compound & space group & system & theory & remark & result \\
\hline
Ir & Fm-3m & pair of hydrogen and nitrogen interstitials, pair at 2.08 Å in a cell of 108 lattice sites, bridged by 2 host atoms, 4 Ir in the first shell of H, 4 in that of N & DFT (r2SCAN) & not checked against measurements & pair binding energy (positive when binding is favorable) -0.253 eV \\
interstitial O2 molecule in InGaZnO4 (amorphous, 3 K/ps cooling) & - & void-adjacent site average & hybrid DFT (HSE06) & a learned potential made the glass; not checked against measurements; it may sooner change its charge at most sites; a lower hop is often missed; one hop doesn't show how mobile it is; the sites that gave a value needn't be typical & lowest Em (single O2 hop, q = 0) 1.69 eV \\